{"formula": "Mg3ZnO4", "sg": "Pm-3m", "case": "density: 18, kelvin: 300, masses: electron 0.3 hole 6.54", "xc": "the equilibrium of free and self-trapped holes", "EF − EV at 300 K [eV]": 0.47, "native-defect charge compensation ratio [%]": 95}
{"formula": "In2GaP3", "sg": "Imm2", "case": "gap: 1.545, wavelength: 589", "xc": "Independent particles on r2SCAN's bands", "E(α = 1 μm⁻¹) [eV]": 1.65, "independent-particle refractive index in the long-wavelength limit": 3.04}